| formula | case | theory | remark | on-site magnetic moment of Na in the 0 charge state, integrated over the PAW sphere [μ_B] | on-site magnetic moment of Na in the -2 charge state, integrated over the PAW sphere [μ_B] |
|---|---|---|---|---|---|
| zircon-type HfSiO4 | Na_{Si} center | r2SCAN meta-GGA | the spin is unsure | 0.00 | 0.01 |